Relaxed structures from a DFT study of La at the Σ5 (310)[001] symmetric tilt grain boundary in bcc Mo

They can include metastable forms and reference structures, such as a clean host or a free molecule. Learned potentials proposed many of the starting structures, and made any amorphous part.

A periodic cell (LaMo129), relaxed in r2SCAN with the first 15 atoms held:
130
Lattice="7.8769 4.9818 0 -7.8769 4.9818 0 0 0 26.3914" pbc="T T T"
Mo -4.726 4.444 0
Mo -1.575 4.444 0
Mo 1.575 4.444 0
Mo 4.726 4.444 0
Mo 0 9.426 0
Mo -1.998 1.502 1.194
Mo 1.153 1.502 1.194
Mo -3.573 6.484 1.194
Mo -0.422 6.484 1.194
Mo 2.728 6.484 1.194
Mo -1.153 1.502 25.198
Mo 1.998 1.502 25.198
Mo -2.728 6.484 25.198
Mo 0.422 6.484 25.198
Mo 3.573 6.484 25.198
Mo -3.469 3.497 2.102
Mo -0.318 3.497 2.101
Mo 2.832 3.497 2.102
Mo -1.894 8.479 2.1
Mo 1.257 8.478 2.102
Mo -0.339 0.486 3.097
Mo -5.066 5.469 3.099
Mo -1.915 5.469 3.095
Mo 1.236 5.468 3.097
Mo 4.386 5.469 3.1
Mo -1.907 2.497 4.101
Mo 1.243 2.496 4.1
Mo -3.483 7.479 4.099
Mo -0.331 7.48 4.101
Mo 2.82 7.478 4.098
Mo -6.634 4.483 5.081
Mo -3.485 4.481 5.08
Mo -0.332 4.479 5.076
Mo 2.82 4.484 5.081
Mo 5.97 4.484 5.08
Mo -0.333 1.491 6.069
Mo -5.062 6.477 6.073
Mo -1.911 6.473 6.063
Mo 1.24 6.476 6.071
Mo 4.389 6.472 6.072
Mo -5.061 3.49 7.067
Mo -1.911 3.489 7.07
Mo 1.238 3.49 7.071
Mo 4.39 3.49 7.073
Mo -0.337 8.474 7.075
Mo -3.485 5.473 8.048
Mo -0.336 5.471 8.038
Mo -6.634 5.478 8.075
Mo 2.817 5.478 8.072
Mo 5.97 5.489 8.066
Mo -3.491 2.492 9.047
Mo -0.329 2.487 9.036
Mo -1.919 7.478 9.023
Mo 2.823 2.477 9.065
Mo 1.237 7.465 9.052
Mo -1.937 4.48 10.028
Mo 4.391 4.522 10.044
Mo -5.084 4.477 10.06
Mo 1.247 4.479 10.054
Mo -0.344 9.496 10.051
Mo -0.307 6.468 10.911
Mo -3.514 6.49 10.972
Mo -1.904 1.505 11.061
Mo 1.237 1.49 11.066
Mo 2.834 6.468 11.068
Mo -0.341 3.426 11.939
Mo -3.611 3.455 11.992
Mo 2.777 3.494 11.995
Mo 1.106 8.418 12.007
Mo -1.986 8.566 11.951
Mo 0.005 0.558 13.186
Mo -4.858 5.523 13.151
Mo 1.706 5.521 13.238
Mo 4.724 5.539 13.204
La -1.578 5.709 13.197
Mo 3.621 3.432 14.386
Mo 0.461 3.452 14.401
Mo 1.952 8.475 14.398
Mo -1.162 8.562 14.442
Mo -2.805 3.423 14.453
Mo -1.245 1.504 15.33
Mo 1.895 1.487 15.325
Mo 3.49 6.472 15.326
Mo 0.365 6.491 15.417
Mo -2.84 6.469 15.482
Mo -4.397 4.481 16.336
Mo 1.932 4.479 16.332
Mo 5.068 4.516 16.34
Mo 0.335 9.505 16.348
Mo -1.213 4.481 16.365
Mo 0.341 2.493 17.346
Mo 3.491 2.485 17.339
Mo 1.904 7.461 17.328
Mo -2.82 2.487 17.355
Mo -1.23 7.48 17.369
Mo -5.965 5.48 18.322
Mo 0.337 5.475 18.344
Mo 3.486 5.479 18.319
Mo 6.636 5.49 18.327
Mo -2.812 5.472 18.356
Mo -4.39 3.491 19.321
Mo -1.241 3.49 19.322
Mo 1.908 3.492 19.325
Mo 5.062 3.493 19.317
Mo 0.335 8.473 19.318
Mo 0.335 1.49 20.32
Mo -4.393 6.477 20.322
Mo -1.242 6.473 20.329
Mo 1.909 6.477 20.32
Mo 5.058 6.472 20.323
Mo -5.969 4.484 21.311
Mo -2.816 4.478 21.317
Mo 0.337 4.481 21.312
Mo 3.486 4.483 21.312
Mo 6.635 4.484 21.312
Mo -1.242 2.497 22.292
Mo 1.908 2.495 22.295
Mo -2.818 7.479 22.291
Mo 0.333 7.479 22.293
Mo 3.485 7.477 22.292
Mo 0.34 0.486 23.293
Mo -4.388 5.467 23.295
Mo -1.237 5.469 23.298
Mo 1.913 5.467 23.293
Mo 5.064 5.468 23.295
Mo -2.833 3.496 24.293
Mo 0.318 3.496 24.291
Mo 3.468 3.496 24.291
Mo -1.257 8.479 24.292
Mo 1.894 8.478 24.291

A periodic cell (LaMo129), relaxed in r2SCAN with the first 15 atoms held:
130
Lattice="7.8769 4.9818 0 -7.8769 4.9818 0 0 0 26.3914" pbc="T T T"
Mo -4.726 4.444 0
Mo -1.575 4.444 0
Mo 1.575 4.444 0
Mo 4.726 4.444 0
Mo 0 9.426 0
Mo -1.998 1.502 1.194
Mo 1.153 1.502 1.194
Mo -3.573 6.484 1.194
Mo -0.422 6.484 1.194
Mo 2.728 6.484 1.194
Mo -1.153 1.502 25.198
Mo 1.998 1.502 25.198
Mo -2.728 6.484 25.198
Mo 0.422 6.484 25.198
Mo 3.573 6.484 25.198
Mo -3.465 3.487 2.1
Mo -0.313 3.488 2.102
Mo 2.837 3.489 2.103
Mo -1.89 8.47 2.101
Mo 1.261 8.47 2.103
Mo -0.331 0.472 3.098
Mo -5.057 5.454 3.094
Mo -1.907 5.454 3.098
Mo 1.244 5.452 3.094
Mo 4.395 5.453 3.101
Mo -1.893 2.475 4.101
Mo 1.257 2.478 4.103
Mo -3.47 7.457 4.103
Mo -0.318 7.457 4.101
Mo 2.834 7.459 4.103
Mo -6.615 4.459 5.086
Mo -3.465 4.453 5.077
Mo -0.312 4.454 5.081
Mo 2.838 4.458 5.09
Mo 5.988 4.455 5.08
Mo -0.314 1.458 6.076
Mo -5.037 6.441 6.064
Mo -1.887 6.438 6.073
Mo 1.263 6.439 6.063
Mo 4.417 6.441 6.077
Mo -5.035 3.449 7.084
Mo -1.884 3.451 7.074
Mo 1.27 3.451 7.086
Mo 4.419 3.451 7.067
Mo -0.311 8.431 7.063
Mo -3.453 5.439 8.04
Mo -6.615 5.434 8.076
Mo -0.291 5.44 8.053
Mo 2.862 5.439 8.09
Mo 6 5.433 8.067
Mo 2.846 2.442 9.043
Mo -0.304 2.45 9.049
Mo -1.865 7.427 9.041
Mo 1.287 7.413 9.036
Mo -3.444 2.447 9.058
Mo -1.874 4.428 10.048
Mo 4.382 4.443 10.032
Mo -0.27 9.433 10.015
Mo -5.003 4.454 10.05
Mo 1.254 4.452 10.072
Mo -1.85 1.433 11.034
Mo 1.286 1.435 11.036
Mo -3.472 6.346 10.971
Mo -0.222 6.348 10.998
Mo 2.888 6.415 11.076
Mo 1.335 8.444 11.931
Mo -0.392 3.389 12
Mo -3.503 3.451 11.993
Mo 2.643 3.433 12.051
La -1.947 8.237 12.241
Mo -1.527 5.382 13.245
Mo -4.663 5.58 13.218
Mo 1.58 5.559 13.214
Mo 0.116 0.646 13.25
Mo 4.726 5.699 13.298
Mo -2.804 3.511 14.441
Mo 0.35 3.525 14.435
Mo 1.926 8.519 14.387
Mo 3.47 3.578 14.465
Mo -1.281 8.592 14.615
Mo 1.865 1.547 15.315
Mo -2.883 6.501 15.328
Mo 0.281 6.533 15.311
Mo 3.429 6.537 15.344
Mo -1.28 1.567 15.357
Mo -4.436 4.547 16.334
Mo -1.277 4.556 16.349
Mo 1.865 4.555 16.34
Mo 5.004 4.563 16.386
Mo 0.312 9.541 16.359
Mo 0.303 2.536 17.346
Mo 3.45 2.531 17.346
Mo 1.865 7.518 17.337
Mo -2.853 2.536 17.354
Mo -1.277 7.509 17.361
Mo -5.994 5.532 18.327
Mo -2.85 5.525 18.323
Mo 0.296 5.529 18.323
Mo 3.442 5.531 18.336
Mo 6.603 5.529 18.336
Mo -4.423 3.531 19.317
Mo -1.271 3.53 19.319
Mo 1.878 3.532 19.317
Mo 5.03 3.527 19.324
Mo 0.305 8.512 19.317
Mo 0.306 1.525 20.325
Mo -4.423 6.507 20.321
Mo -1.271 6.505 20.323
Mo 1.882 6.508 20.319
Mo 5.031 6.507 20.328
Mo -5.989 4.508 21.311
Mo -2.839 4.511 21.31
Mo 0.311 4.511 21.309
Mo 3.462 4.509 21.314
Mo 6.614 4.509 21.313
Mo -1.261 2.521 22.293
Mo 1.89 2.52 22.292
Mo -2.837 7.502 22.295
Mo 0.314 7.502 22.294
Mo 3.465 7.502 22.292
Mo 0.327 0.503 23.293
Mo -4.4 5.485 23.291
Mo -1.25 5.485 23.292
Mo 1.902 5.485 23.29
Mo 5.053 5.485 23.294
Mo -2.842 3.506 24.291
Mo 0.308 3.507 24.292
Mo 3.459 3.506 24.292
Mo -1.268 8.489 24.292
Mo 1.883 8.488 24.292

A periodic cell (LaMo129), relaxed in r2SCAN with the first 15 atoms held:
130
Lattice="7.8769 4.9818 0 -7.8769 4.9818 0 0 0 26.3914" pbc="T T T"
Mo -4.726 4.444 0
Mo -1.575 4.444 0
Mo 1.575 4.444 0
Mo 4.726 4.444 0
Mo 0 9.426 0
Mo -1.998 1.502 1.194
Mo 1.153 1.502 1.194
Mo -3.573 6.484 1.194
Mo -0.422 6.484 1.194
Mo 2.728 6.484 1.194
Mo -1.153 1.502 25.198
Mo 1.998 1.502 25.198
Mo -2.728 6.484 25.198
Mo 0.422 6.484 25.198
Mo 3.573 6.484 25.198
Mo -3.468 3.499 2.106
Mo -0.317 3.498 2.103
Mo 2.833 3.497 2.106
Mo -1.893 8.48 2.106
Mo 1.259 8.479 2.1
Mo -0.337 0.49 3.102
Mo -5.063 5.47 3.103
Mo -1.912 5.47 3.103
Mo 1.24 5.471 3.101
Mo 4.389 5.47 3.1
Mo -1.9 2.5 4.105
Mo 1.251 2.501 4.111
Mo -3.478 7.482 4.104
Mo -0.329 7.482 4.109
Mo 2.823 7.483 4.104
Mo -6.625 4.486 5.082
Mo -3.476 4.486 5.089
Mo -0.328 4.485 5.083
Mo 2.826 4.483 5.087
Mo 5.975 4.484 5.087
Mo -0.325 1.493 6.087
Mo -5.053 6.476 6.073
Mo -1.903 6.477 6.073
Mo 1.248 6.474 6.083
Mo 4.399 6.476 6.071
Mo -5.056 3.495 7.076
Mo -1.897 3.496 7.072
Mo 1.258 3.491 7.093
Mo 4.401 3.492 7.083
Mo -0.331 8.475 7.087
Mo -6.62 5.486 8.076
Mo -3.471 5.486 8.078
Mo -0.318 5.483 8.072
Mo 2.83 5.494 8.062
Mo 5.98 5.496 8.065
Mo -3.472 2.493 9.048
Mo -1.862 7.485 9.04
Mo -0.344 2.507 9.061
Mo 2.81 2.505 9.053
Mo 1.266 7.484 9.052
Mo -1.902 4.454 10.047
Mo 4.402 4.532 10.041
Mo -0.32 9.489 10.048
Mo -5.08 4.46 10.052
Mo 1.244 4.493 10.057
Mo -1.886 1.482 11.048
Mo 2.844 6.445 11.037
Mo 1.203 1.486 11.076
Mo -0.229 6.458 11.058
La -3.425 6.501 11.385
Mo -3.602 3.31 12.037
Mo -0.43 3.476 12.01
Mo 2.655 3.573 12.04
Mo 1.184 8.45 11.995
Mo -1.865 8.571 11.99
Mo -0.044 0.522 13.187
Mo 1.631 5.59 13.233
Mo 4.735 5.552 13.231
Mo -4.838 5.42 13.314
Mo -1.384 5.465 13.343
Mo -2.736 3.473 14.412
Mo 0.42 3.458 14.399
Mo 3.54 3.465 14.399
Mo -1.174 8.441 14.412
Mo 1.946 8.431 14.443
Mo -1.269 1.471 15.331
Mo 1.868 1.458 15.348
Mo -2.847 6.451 15.319
Mo 3.461 6.458 15.332
Mo 0.304 6.445 15.363
Mo -4.402 4.483 16.338
Mo -1.249 4.478 16.341
Mo 1.9 4.477 16.326
Mo 5.047 4.479 16.321
Mo 0.312 9.46 16.345
Mo -2.834 2.474 17.331
Mo 0.315 2.475 17.335
Mo 3.467 2.475 17.33
Mo -1.266 7.454 17.339
Mo 1.888 7.451 17.348
Mo -5.986 5.471 18.32
Mo -2.832 5.471 18.314
Mo 0.319 5.469 18.325
Mo 3.472 5.47 18.316
Mo 6.617 5.471 18.317
Mo -4.407 3.481 19.308
Mo -1.257 3.48 19.31
Mo 1.895 3.48 19.306
Mo 5.045 3.481 19.307
Mo 0.318 8.463 19.31
Mo 0.319 1.482 20.315
Mo -4.407 6.465 20.313
Mo -1.255 6.464 20.315
Mo 1.896 6.462 20.319
Mo 5.046 6.464 20.313
Mo -5.979 4.474 21.307
Mo -2.828 4.475 21.305
Mo 0.324 4.473 21.307
Mo 3.475 4.475 21.305
Mo 6.624 4.475 21.305
Mo -1.251 2.491 22.286
Mo 1.9 2.49 22.285
Mo -2.828 7.473 22.287
Mo 0.323 7.472 22.285
Mo 3.475 7.473 22.285
Mo 0.332 0.482 23.29
Mo -4.394 5.464 23.291
Mo -1.243 5.464 23.29
Mo 1.908 5.464 23.291
Mo 5.058 5.464 23.29
Mo -2.835 3.494 24.289
Mo 0.315 3.494 24.288
Mo 3.465 3.494 24.288
Mo -1.261 8.476 24.288
Mo 1.891 8.476 24.289

A periodic cell (LaMo129), relaxed in r2SCAN with the first 15 atoms held:
130
Lattice="7.8769 4.9818 0 -7.8769 4.9818 0 0 0 26.3914" pbc="T T T"
Mo -4.726 4.444 0
Mo -1.575 4.444 0
Mo 1.575 4.444 0
Mo 4.726 4.444 0
Mo 0 9.426 0
Mo -1.998 1.502 1.194
Mo 1.153 1.502 1.194
Mo -3.573 6.484 1.194
Mo -0.422 6.484 1.194
Mo 2.728 6.484 1.194
Mo -1.153 1.502 25.198
Mo 1.998 1.502 25.198
Mo -2.728 6.484 25.198
Mo 0.422 6.484 25.198
Mo 3.573 6.484 25.198
Mo -3.47 3.498 2.105
Mo -0.321 3.496 2.107
Mo 2.831 3.498 2.106
Mo -1.896 8.479 2.107
Mo 1.256 8.479 2.109
Mo -0.341 0.487 3.101
Mo -5.067 5.472 3.108
Mo -1.918 5.468 3.104
Mo 1.235 5.469 3.104
Mo 4.387 5.471 3.108
Mo -1.909 2.496 4.11
Mo 1.241 2.496 4.11
Mo -3.484 7.479 4.104
Mo -0.334 7.476 4.1
Mo 2.816 7.479 4.104
Mo -6.633 4.482 5.084
Mo -3.487 4.476 5.096
Mo -0.332 4.482 5.087
Mo 2.819 4.477 5.098
Mo 5.965 4.48 5.083
Mo -0.336 1.49 6.079
Mo -5.067 6.468 6.094
Mo -1.917 6.467 6.074
Mo 1.246 6.467 6.074
Mo 4.397 6.467 6.093
Mo -0.338 8.45 7.032
Mo -5.058 3.482 7.088
Mo -1.911 3.499 7.085
Mo 1.237 3.5 7.087
Mo 4.383 3.485 7.091
Mo -6.607 5.493 8.063
Mo -3.465 5.493 8.084
Mo -0.335 5.479 8.081
Mo 2.801 5.488 8.089
Mo 5.931 5.497 8.056
Mo -3.483 2.486 9.07
Mo -0.342 2.541 9.056
Mo 2.803 2.487 9.075
Mo -1.937 7.424 9.064
Mo 1.269 7.426 9.057
Mo -4.99 4.481 10.086
Mo -1.915 4.479 10.083
Mo 1.228 4.484 10.087
Mo 4.311 4.481 10.087
La -0.326 9.466 10.16
Mo -1.938 1.512 11.103
Mo 1.299 1.521 11.129
Mo -3.476 6.436 11.081
Mo -0.327 6.381 11.108
Mo 2.818 6.453 11.094
Mo -3.547 3.461 12.016
Mo -0.419 3.472 12.023
Mo 2.699 3.459 12.027
Mo 1.189 8.412 12.048
Mo -2.125 8.401 12.097
Mo -4.704 5.529 13.235
Mo -1.565 5.496 13.218
Mo 1.584 5.525 13.233
Mo 4.71 5.523 13.237
Mo 0.038 0.58 13.307
Mo -2.731 3.471 14.42
Mo 0.424 3.484 14.411
Mo 3.565 3.482 14.415
Mo -1.163 8.475 14.422
Mo 1.994 8.456 14.402
Mo -1.262 1.489 15.344
Mo 1.891 1.479 15.333
Mo -2.834 6.468 15.323
Mo 0.315 6.466 15.331
Mo 3.466 6.463 15.336
Mo -4.384 4.495 16.331
Mo -1.24 4.497 16.329
Mo 1.909 4.494 16.332
Mo 5.061 4.496 16.335
Mo 0.339 9.475 16.337
Mo -2.823 2.486 17.338
Mo 0.331 2.486 17.336
Mo 3.482 2.486 17.333
Mo -1.245 7.467 17.331
Mo 1.905 7.47 17.33
Mo -5.968 5.482 18.318
Mo -2.82 5.484 18.312
Mo 0.329 5.482 18.317
Mo 3.48 5.484 18.319
Mo 6.632 5.481 18.32
Mo -4.396 3.491 19.307
Mo -1.245 3.493 19.306
Mo 1.906 3.491 19.309
Mo 5.055 3.491 19.306
Mo 0.33 8.473 19.308
Mo 0.33 1.491 20.313
Mo -4.396 6.473 20.313
Mo -1.246 6.474 20.314
Mo 1.905 6.473 20.311
Mo 5.056 6.472 20.314
Mo -5.97 4.481 21.305
Mo -2.819 4.482 21.302
Mo 0.332 4.482 21.304
Mo 3.482 4.482 21.305
Mo 6.634 4.482 21.305
Mo -1.244 2.498 22.285
Mo 1.906 2.497 22.286
Mo -2.82 7.48 22.285
Mo 0.33 7.479 22.285
Mo 3.481 7.479 22.285
Mo 0.337 0.487 23.289
Mo -4.389 5.469 23.289
Mo -1.239 5.47 23.289
Mo 1.912 5.469 23.288
Mo 5.063 5.469 23.29
Mo -2.834 3.498 24.287
Mo 0.318 3.498 24.287
Mo 3.469 3.498 24.288
Mo -1.258 8.48 24.288
Mo 1.892 8.479 24.288

A slab (LaMo129), relaxed in r2SCAN with the first 15 atoms held:
130
Lattice="7.8769 4.9818 0 -7.8769 4.9818 0 0 0 37.72" pbc="T T F"
Mo -1.161 1.522 17.173
Mo 1.989 1.522 17.173
Mo -2.737 6.504 17.173
Mo 0.414 6.504 17.173
Mo 3.565 6.504 17.173
Mo -4.721 4.457 18.357
Mo -1.57 4.457 18.357
Mo 1.581 4.457 18.357
Mo 4.732 4.457 18.357
Mo 0.005 9.439 18.357
Mo -1.973 1.498 19.564
Mo 1.178 1.498 19.564
Mo -3.548 6.48 19.564
Mo -0.397 6.48 19.564
Mo 2.754 6.48 19.564
Mo -2.82 3.404 6.492
Mo 0.331 3.404 6.492
Mo 3.482 3.404 6.492
Mo -1.244 8.386 6.492
Mo 1.906 8.386 6.492
Mo -1.248 1.568 7.281
Mo 1.903 1.568 7.281
Mo -2.823 6.55 7.281
Mo 0.328 6.55 7.281
Mo 3.478 6.55 7.281
Mo -4.4 4.502 8.245
Mo -1.249 4.502 8.245
Mo 1.902 4.502 8.245
Mo 5.052 4.502 8.245
Mo 0.326 9.484 8.245
Mo -2.822 2.495 9.289
Mo 0.329 2.495 9.289
Mo 3.48 2.495 9.289
Mo -1.247 7.477 9.289
Mo 1.904 7.477 9.289
Mo -5.974 5.484 10.256
Mo -2.823 5.484 10.256
Mo 0.327 5.484 10.256
Mo 3.478 5.484 10.256
Mo 6.629 5.484 10.256
Mo -4.397 3.503 11.27
Mo -1.246 3.503 11.27
Mo 1.905 3.503 11.27
Mo 5.056 3.503 11.27
Mo 0.33 8.484 11.27
Mo 0.323 1.513 12.264
Mo -4.403 6.495 12.264
Mo -1.252 6.495 12.264
Mo 1.898 6.495 12.264
Mo 5.049 6.495 12.264
Mo -5.979 4.504 13.257
Mo -2.829 4.504 13.257
Mo 0.322 4.504 13.257
Mo 3.473 4.504 13.257
Mo 6.624 4.504 13.257
Mo -1.251 2.518 14.248
Mo 1.9 2.518 14.248
Mo -2.826 7.5 14.248
Mo 0.325 7.5 14.248
Mo 3.475 7.5 14.248
Mo 0.329 0.51 15.246
Mo -4.397 5.491 15.246
Mo -1.246 5.492 15.247
Mo 1.904 5.491 15.247
Mo 5.055 5.491 15.247
Mo -2.84 3.519 16.25
Mo 0.311 3.519 16.249
Mo 3.462 3.519 16.248
Mo -1.264 8.501 16.249
Mo 1.887 8.501 16.249
Mo -3.456 3.492 20.471
Mo -0.305 3.492 20.471
Mo 2.845 3.493 20.468
Mo -1.881 8.474 20.465
Mo 1.27 8.475 20.469
Mo -0.319 0.479 21.473
Mo -5.045 5.462 21.475
Mo -1.895 5.461 21.473
Mo 1.256 5.461 21.475
Mo 4.406 5.461 21.473
Mo -1.889 2.492 22.488
Mo 1.26 2.491 22.481
Mo -3.464 7.473 22.486
Mo -0.312 7.473 22.485
Mo 2.839 7.472 22.481
Mo -6.612 4.477 23.462
Mo -3.46 4.476 23.465
Mo -0.31 4.476 23.465
Mo 2.842 4.477 23.462
Mo 5.992 4.475 23.46
Mo -0.309 1.484 24.455
Mo -5.033 6.468 24.465
Mo -1.885 6.467 24.456
Mo 1.263 6.468 24.465
Mo 4.416 6.466 24.456
Mo -5.039 3.48 25.454
Mo -1.891 3.489 25.483
Mo 1.255 3.481 25.454
Mo 4.411 3.482 25.463
Mo -0.318 8.463 25.462
Mo -6.614 5.469 26.459
Mo -3.46 5.464 26.453
Mo -0.322 5.465 26.453
Mo 2.832 5.468 26.458
Mo 5.986 5.474 26.451
Mo -3.463 2.476 27.449
Mo -0.311 2.476 27.448
Mo 2.849 2.462 27.463
Mo -1.887 7.444 27.453
Mo 1.255 7.444 27.462
Mo -5.033 4.449 28.42
Mo 1.262 4.449 28.42
Mo 4.413 4.483 28.419
Mo -0.309 9.464 28.418
Mo -1.886 4.488 28.524
Mo -1.886 1.505 29.49
Mo 1.25 1.5 29.47
Mo -3.475 6.48 29.454
Mo -0.299 6.48 29.453
Mo 2.852 6.482 29.469
Mo -3.526 3.478 30.403
Mo -0.258 3.48 30.403
Mo 2.876 3.509 30.44
Mo -1.891 8.533 30.377
Mo 1.22 8.49 30.44
Mo -0.332 0.377 31.238
Mo -5.071 5.357 31.196
Mo 1.295 5.357 31.196
Mo 4.433 5.359 31.238
La -1.888 5.603 32.07

A slab (LaMo130), relaxed in r2SCAN with the first 15 atoms held:
131
Lattice="7.8769 4.9818 0 -7.8769 4.9818 0 0 0 37.72" pbc="T T F"
Mo -1.161 1.522 17.173
Mo 1.989 1.522 17.173
Mo -2.737 6.504 17.173
Mo 0.414 6.504 17.173
Mo 3.565 6.504 17.173
Mo -4.721 4.457 18.357
Mo -1.57 4.457 18.357
Mo 1.581 4.457 18.357
Mo 4.732 4.457 18.357
Mo 0.005 9.439 18.357
Mo -1.973 1.498 19.564
Mo 1.178 1.498 19.564
Mo -3.548 6.48 19.564
Mo -0.397 6.48 19.564
Mo 2.754 6.48 19.564
La 0.319 0.486 4.877
Mo -2.868 3.441 6.49
Mo 0.331 3.39 6.496
Mo 3.524 3.442 6.491
Mo -1.249 8.405 6.465
Mo 1.902 8.407 6.465
Mo -1.273 1.541 7.283
Mo 1.922 1.538 7.28
Mo 0.323 6.525 7.279
Mo -2.836 6.553 7.294
Mo 3.481 6.553 7.295
Mo -1.258 4.515 8.244
Mo 1.904 4.514 8.244
Mo 0.324 9.488 8.242
Mo -4.39 4.511 8.268
Mo 5.037 4.511 8.268
Mo -2.818 2.5 9.297
Mo 0.325 2.506 9.295
Mo 3.468 2.501 9.298
Mo -1.25 7.481 9.28
Mo 1.903 7.481 9.28
Mo 0.326 5.492 10.25
Mo -5.974 5.49 10.261
Mo -2.816 5.49 10.262
Mo 3.469 5.492 10.263
Mo 6.626 5.49 10.262
Mo -4.399 3.508 11.267
Mo -1.247 3.507 11.268
Mo 1.9 3.507 11.268
Mo 5.053 3.507 11.266
Mo 0.327 8.49 11.268
Mo 0.321 1.514 12.265
Mo -4.408 6.497 12.271
Mo -1.256 6.498 12.263
Mo 1.897 6.497 12.263
Mo 5.049 6.496 12.271
Mo -5.981 4.503 13.261
Mo -2.83 4.506 13.259
Mo 0.321 4.505 13.254
Mo 3.471 4.506 13.259
Mo 6.624 4.504 13.261
Mo -1.252 2.518 14.249
Mo 1.899 2.518 14.249
Mo -2.827 7.502 14.249
Mo 0.323 7.5 14.248
Mo 3.473 7.502 14.249
Mo 0.328 0.51 15.247
Mo -4.397 5.492 15.249
Mo -1.247 5.491 15.248
Mo 1.904 5.49 15.248
Mo 5.054 5.491 15.249
Mo -2.841 3.519 16.25
Mo 0.31 3.52 16.247
Mo 3.462 3.519 16.249
Mo -1.265 8.5 16.249
Mo 1.886 8.5 16.249
Mo -3.456 3.493 20.467
Mo -0.306 3.493 20.467
Mo 2.845 3.493 20.467
Mo -1.881 8.475 20.467
Mo 1.27 8.475 20.466
Mo -0.32 0.48 21.474
Mo -5.047 5.462 21.474
Mo -1.896 5.462 21.474
Mo 1.255 5.462 21.474
Mo 4.406 5.462 21.474
Mo -1.89 2.494 22.485
Mo 1.261 2.494 22.485
Mo -3.465 7.475 22.485
Mo -0.314 7.476 22.485
Mo 2.837 7.476 22.485
Mo -6.611 4.479 23.461
Mo -3.461 4.479 23.461
Mo -0.31 4.479 23.461
Mo 2.841 4.479 23.461
Mo 5.992 4.479 23.461
Mo -0.311 1.488 24.459
Mo -5.037 6.47 24.459
Mo -1.886 6.47 24.459
Mo 1.264 6.47 24.459
Mo 4.415 6.47 24.459
Mo -5.045 3.486 25.462
Mo -1.894 3.486 25.462
Mo 1.257 3.486 25.462
Mo 4.408 3.486 25.462
Mo -0.318 8.468 25.462
Mo -6.619 5.472 26.452
Mo -3.469 5.472 26.452
Mo -0.318 5.472 26.452
Mo 2.833 5.472 26.452
Mo 5.984 5.472 26.452
Mo -3.464 2.472 27.462
Mo -0.313 2.472 27.462
Mo 2.838 2.472 27.462
Mo -1.889 7.454 27.462
Mo 1.262 7.454 27.462
Mo -5.039 4.467 28.43
Mo -1.888 4.467 28.43
Mo 1.263 4.467 28.43
Mo 4.413 4.467 28.43
Mo -0.313 9.449 28.43
Mo -1.889 1.492 29.476
Mo 1.262 1.492 29.476
Mo -3.464 6.474 29.476
Mo -0.314 6.474 29.476
Mo 2.837 6.474 29.476
Mo -3.47 3.54 30.438
Mo -0.319 3.54 30.438
Mo 2.832 3.54 30.438
Mo -1.894 8.521 30.438
Mo 1.257 8.521 30.438
Mo -0.314 0.395 31.228
Mo -5.04 5.377 31.228
Mo -1.89 5.377 31.228
Mo 1.261 5.377 31.228
Mo 4.412 5.377 31.228
